DFT results

Formula  Symmetry  Method  net magnetic moment μ [Bohr magnetons per atom]
orthorhombic BrInTe  #58  r2SCAN+rVV10  0.0
trigonal N₂SrTa₂  #164  r²SCAN  0.0
GeH  P-3m1  r2SCAN+rVV10  0.0
AgAl  P213  r²SCAN  0.0
tetragonal LaLuTe₄  #99  r2SCAN+rVV10  0.0
trigonal As₂HgO₆  #162  HSE06  0.0
cubic AuRhY₂  #225  PBE  0.0
tetragonal AgCsMoS₄  #82  r2SCAN+rVV10  0.0
orthorhombic CaMgZn  #62  PBEsol  0.0
rhombohedral B₂Ba₂CaO₆  #166  r²SCAN  0.0
hexagonal CuLaNi₄  #187  r²SCAN  0.2
NaLiBeF4  R-3  r²SCAN  0.0
rock-salt HgTe  Fm-3m  r2SCAN+rVV10  0.0
tetragonal GeMgSe₄Zn  #82  r2SCAN+rVV10  0.0
TlZnMoO4(OH)  P21/c  r2SCAN+rVV10  0.0
trigonal BaHgLi₂Sb₂  #156  r²SCAN  0.0
V4MoO13  P1  r²SCAN  0.0
tetragonal Ag₂HgS₄Sn  #121  r²SCAN  0.0
rhombohedral AsSr₂  #166  r²SCAN  0.0
phi-AgIn₂  -  r²SCAN  0.0
triclinic O₁₃S₄Sr  #1  r²SCAN  0.0
triclinic BaTe₄Th  #2  r2SCAN+rVV10  0.0
cubic Be₂CuLi  #225  PBEsol  0.0
BaInSnH  P3m1  r²SCAN  0.0